Simulation summary

At the r2SCAN+rVV10 level, Ba₃Ta₂S₇ (space group I4/mmm) shows a heat of formation of -1.86 eV atom⁻¹.
According to DFT-r2SCAN, Mg₅Pt₃ (space group I4/mcm) has a n(Pt 5d) per atom summed over filled states of 9.5 and a normalized first moment of the occupied Pt 5d projected density of states about EF of -3.14 eV.
According to DFT-r2SCAN, ZnSnSi₂O₆ (space group C2/c) has a me* (DOS) of 3.0 m_0, an effective density of states for electrons at T = 300 K of 1.3e+20 per cm³, a ΔE to next CB of 0.16 eV, an effective mass (holes) of 5.3 m_0, a valence-band density-of-states effective mass of 5.6 m_0 and a 300 K effective density of valence-band states NV of 3.3e+20 per cm³.
According to r2SCAN+U+rVV10, FeWO4Cl (space group P4/nmm) has a rigidity modulus of 18.3 GPa, an E of 48.5 GPa, a Poisson's ratio (μ) of 0.32, a crystal density of 4.92 g cm⁻³, a bulk modulus −V(∂P/∂V) of 27.7 GPa and a universal anisotropic index of 7.0.
According to DFT-HSE06, SrAgScSe3 (space group C2/m) has a computed bandgap energy of 1.18 eV.
According to r2SCAN+rVV10 shifted to the HSE06 gap, Cs₂TcI₆ (space group Fm3̄m) has an α at 589 nm (direct transitions only) of 0.89 per μm and a maximum theoretical PV efficiency for a 0.5-micrometer-thick absorber (direct absorption only) of 18.3 %.
According to DFT-r2SCAN, SrBe2(PO4)2 (space group P21/c) has an energy offset between the first and second valence bands of 0.00 eV.
According to r2SCAN+U, LiTl3Cr2Cl9 (space group P-3m1) has a computed bandgap energy of 0.32 eV.
At the r2SCAN shifted to the HSE06 gap level, pseudowollastonite-type BaGeO₃ (space group C2/c) shows a long-wavelength index of refraction of 1.69, an electronic contribution to the dielectric constant of 2.86, a refractive index at 589 nm of 1.71, a long-wavelength refractive-index anisotropy of 0.055, a birefringence at 589 nm of 0.058 and an Abbe number (νd) of 49. Experiment gives BaGeO3 (hexagonal) a refractive index of 1.678 (at 589 nm, least principal value).
According to DFT-r2SCAN, NbCoRh₂ (space group P4/mmm) has an average net Bader charge per Nb atom of 1.40 e, an average net Bader charge per Co atom of 0.02 e and an average net Bader charge per Rh atom of -0.71 e.
At the r2SCAN+rVV10 level, (NO₂)OsF₆ (space group Cmmm) shows an average net Bader charge per Os atom of 2.76 e, an average net Bader charge per N atom of 1.07 e, an average net Bader charge per O atom of -0.08 e and an average net Bader charge per F atom of -0.61 e.
According to r2SCAN+rVV10, KTlGa₂I₄ (space group P2/m) has a hole effective mass at 16° from the normal to the ab plane of 0.32 m_0, a hole effective mass at 16 degrees from the crystallographic a direction of 0.35 m_0 and a b-axis hole mass mh,b of 0.37 m_0.
According to r2SCAN+U, Li₂AgVCl₆ (space group R3) has a ΔE_hull of 18 meV per atom and a crystal density of 3.11 g cm⁻³.
According to DFT-r2SCAN, ScMg2Rh (space group Cmcm) has an absolute value of the nuclear quadrupole coupling constant of magnesium of 6.49 MHz, a highest pure quadrupole resonance frequency of magnesium of 1.75 MHz, a principal component of the electric field gradient at the rhodium site of -6.17 ×10²¹ V/m² and an asymmetry parameter η of the Rh EFG tensor of 0.59.
According to DFT-r2SCAN, SrLaMg2Ru (space group P4/mmm) has an intensity reflection coefficient at 450 nm of 41 %, an intensity reflection coefficient at 550 nm of 40 %, an intensity reflection coefficient at 633 nm of 39 % and an intensity reflection coefficient at 650 nm of 40 %.
According to r2SCAN+rVV10, YGaBr (space group P3̄m1) has a mean Y Bader volume of 16.3 Å^3, a mean Ga Bader volume of 23.2 Å^3 and a mean Br Bader volume of 37.6 Å^3.